## monoclinic hafnium oxide, Nb-N pair (Nb_Hf–N_i), charge -1, spin 1/2, about C1 symmetry, nucleus: Hf with 7 O at 2.03 to 2.86 Å and 1 N at 2.18 Å, 3.53 Å from the atom with the most spin
HSE06 results
remark: hardly checked against measurements for such a metal; this charge is never the stable one; the isotropic part lacks core polarization
¹⁷⁷Hf A-tensor eigenvalue of smallest magnitude: 26.4 MHz
hafnium-177 hyperfine interaction tensor eigenvalue with the middle absolute value: 27.3 MHz
¹⁷⁷Hf A-tensor eigenvalue of largest magnitude: 29.0 MHz

## silicon (space group Fd-3m), Pt substituting for Si at the vacancy-type Frank partial dislocation, Burgers vector 1/3⟨111⟩, line along ⟨110⟩, fault plane (111), core structure: 5/7 ring, with every atom fourfold, one defect per 15.4 Å of line
HSE06 on r²SCAN geometries results
remark: not checked against measurements
equilibrium charge state q at the dislocation core for EF = E_VBM + Eg/2: 0.00 e
lowest-formation-energy charge state in the bulk crystal, EF at midgap: 0.00 e
ε(0/-1) − E_VBM,bulk at the core: 0.71 eV
ε(-1/-2) − E_VBM,bulk at the core: 0.84 eV
bulk defect level (+2/+1) above Ev: 0.07 eV
bulk defect level (+1/0) above Ev: 0.35 eV

## cobalt (space group P6_3/mmc), interstitial He (He_i), ferromagnetic, another low-energy site, He coordinated by 4 Co, 1.39 Å from the nearest ideal Co lattice site
RPBE results
remark: not checked against measurements
relative site energy vs. the most stable RPBE site, He next to 3 Co, ZPE not included: 0.06 eV

## w-aluminum nitride, Ca-vacancy pair (CaAl–VAl), total magnetic moment 1 μB for q = +1 and 0 μB for q = 0
HSE06 results
remark: the same atoms are lower as another defect
ε(1+/0) − Ev: 1.37 eV
Ec − ε(1+/0): 4.22 eV

## zinc-blende indium phosphide, indium monovacancy (V_In), net charge -3 e
PBEsol (partly with r²SCAN force constants) + T-matrix results
remark: not checked against measurements; the defect's scattering is probably a little low; a charged defect's resonance can depend on the cell's size; the change in the bonds probably reaches beyond the atoms calculated; from a small supercell, whose images affect the defect strongly; a lower structure may have been missed; this charge state may not be the stable one
ν_res, lowest resonant scattering frequency of phonons, sharp or broad, from phase shifts: 2.8 THz

## amorphous 2:1:3 indium-gallium-zinc oxide, In atom (bonded to 6 O; 3.88 Å from the defect) at an O vacancy holding two H (charge +2; as one H on metal and a hydroxyl; the missing O was bonded to 2 In and 2 Zn; nearest metals In at 2.1 Å, In at 2.2 Å, Zn at 2.6 Å, Zn at 3.1 Å and Zn at 3.2 Å)
r2SCAN results
remark: such values missed their lab check, which had only other elements; a learned potential made the glass
indium-115 quadrupolar coupling C_Q: 168 MHz
η (EFG): 0.57

## pristine β-Si3N4(0001), surface N atom (bonded to 2 Si, and to C of the adsorbate; 0.3 Å below the adsorbate-free surface's top heavy atom; one of 2 alike) beside intact adsorbed CoCp(CO)2, surface coverage 0.67 nm⁻²
r²SCAN+rVV10 results
remark: the surface is metastable, as it has a lower form
minimum bond distance r_min(N–Si): 1.75 angstrom
longest N–Si bond length: 1.77 angstrom
distance from surface N to the bonded C atom of the adsorbate: 1.35 angstrom

## fully NH-covered TiN(111), with NH on the N sites that continue the bulk lattice, C atom (in C2H5Zn; bonded to 2 H, C and Zn) of the adsorbed product of the step N-H* + ZnEt2 → N-ZnEt* + C2H6, surface coverage 1.08 nm⁻²
r²SCAN ΔSCF on r²SCAN+rVV10 geometries results
remark: its lab check passed, but had no case like this; an idealized termination; the product may have lower forms; the hole is probably overscreened in this small cell
C 1s binding energy (referenced to the Fermi level, calibrated to one measured line): 284.73 eV